formula	space group	system	theory	remark	E<sub>form</sub> [eV per atom]	experiment
BaNi<sub>2</sub>O<sub>3</sub>	Cmmm	-	PBEsol	-	-1.46	-
BaTiBi2	Cmcm	-	AM05	-	-0.45	-
Ta<sub>3</sub>W<sub>3</sub>Mo<sub>2</sub>	Immm	-	PET-OMat-S (machine-learned potential)	-	-0.11	-
Sr<sub>3</sub>Al<sub>2</sub>O<sub>6</sub>	I4/mmm	-	SevenNet-0 (machine-learned potential)	-	-2.94	Sr3Al2O6 (Pa-3): formation enthalpy -3544.7 kJ/mol (298 K)
TaRuGe	P-6m2	-	revTPSS	-	-0.44	-
CeCuO3	R-3c	-	PBEsol	-	-2.18	-
LiRhSe<sub>2</sub>	P-3m1	-	PET-OMAD-S (machine-learned potential)	-	-0.75	-
Pb<sub>2</sub>GeBeTe<sub>4</sub>	Cmmm	-	HSE06	doubtful: it includes the strain energy of another functional's geometry	-0.07	-
RbTlAg<sub>2</sub>Te<sub>2</sub>	P-3m1	ordered P-3m1 structure with 62% unlike-atom pairs	r2SCAN	-	-0.51	-
K₅CoSeO₂	P4/mmm	-	PBEsol	-	-1.10	-
CrFe3S6	R-3	-	N12	doubtful: it includes the strain energy of another functional's geometry	-0.44	-
Co<sub>6</sub>AgRu<sub>2</sub>Al<sub>6</sub>	Fmmm	-	N12	doubtful: it includes the strain energy of another functional's geometry	-0.38	-